Simulation summary

- ZrIrCuAl (P-43m): GGA-PBEsol 589 nm reflectivity 42.45 %, extinction coefficient κ (λ = 589 nm) 2.061, refractive index at 193 nm 1.638, extinction coefficient κ (λ = 193 nm) 2.514
- rhombohedral Mg2Sc3AlO8 (R-3m, No. 166): r2SCAN meta-GGA formation energy per atom -3.5 eV per atom
- orthorhombic Pd7PbSb2 (Fmmm, No. 69): PET-OMat-S (machine-learned potential) compression modulus 118 GPa
- tetragonal La2Ir3CuGa4 (P-4m2, No. 115), -1% biaxial strain in the (110) plane: GGA-PBEsol (remark: doubtful) E_strain 1.085 meV per atom
- cubic ordered Ge0.5Si0.5O2 (F-43m, No. 216): r2SCAN meta-GGA calculated smallest valence-to-conduction band gap at the same k-point 5.128 eV
- orthorhombic BaBiCuTe3 (Cmcm, No. 63): B1WC calculated energy gap 1.5 eV
- hexagonal InGaSSe (P63mc, No. 186): MACE-MPA-0+D3(BJ) (machine-learned potential) (remark: without LO-TO splitting) highest Γ-point phonon frequency 286 1/cm
- ZnFe2O4 (I41/amd): MS-B86bl max. atomic spin moment m_s 4.018 μB [measured: ZnFe2O4 (Fd-3m): ordered moment = 4 μB (for Fe, 4.2 K)]